Computed values

At the GGA-PBEsol level, BaLaBiCl8 (C2) (remark: doubtful: the cell and its end members may not have kept one structure) shows an energy of mixing from BaLa2Cl8 and BaBi2Cl8 in the C2/m structure of 1.491 meV/atom.
According to optB88-vdW, a 2D sheet of orthorhombic Bi4O4Cl3Br (Amm2) (1L) has an electron affinity of 5.37 eV.
At the r²SCAN level, Ga2PAs (Cm) shows a lattice constant a of 13.03 Å, a lattice constant b of 3.929 Å, a lattice constant c of 11.11 Å and a β of the conventional cell of 115.2 °.
According to r2SCAN+rVV10, a 2D sheet of monoclinic MnNiCl2Br2 (C2/m) (1L) has a magnetic moment of 1.17 μB per atom.
At the GGA-PBE level, the (11-20) facet of rhombohedral PbSiGe2 (R3m) (4.2 Å thick film) shows a calculated smallest direct gap of 0.664 eV.
At the GGA-PBE level, the (11-20) facet of rhombohedral CoCu3Al2 (R-3m) (5.8 Å thick film) shows a work function of 4.15 eV.
According to PBE+D3(BJ), Ga4N3Cl3 (Cm) (remark: doubtful) has a lattice constant a of 16.08 Å and a mean spacing of the layers of 7.107 Å.
At the GGA-PBE level, P substituting for Te in PtSeTe (P3m1) (1 in 9) shows a substitution energy of 0.17 eV.
At the r2SCAN+D3(BJ) level, a 2D sheet of orthorhombic GaTeCl (Pnnm) (thickness of 2 layers) shows an ionization energy of 6.81 eV.
At the r2SCAN+D3(BJ) level, monoclinic Al3NPSb (Cm) shows a density of states within about 0.2 eV of the Fermi level of 0.131 states/eV per atom.
At the GGA-PBEsol level, SrCo2P2 (I4/mmm) shows a lattice constant a of 3.727 Å and a lattice constant c of 11.44 Å. As measured, it has a = 3.794, c = 11.61 Å (ThCr2Si2 type).
At the RPBE level, a neutral Al-site vacancy (site 2 of 2) in trigonal InAl2P3 (P3m1) (supercell of 24 atoms) (remark: doubtful: the moment doesn't fit the electron count, so bands are partly filled on this k-mesh) shows a net spin moment of the cell of 1.111 μB and a largest spin moment on one atom of 0.352 μB.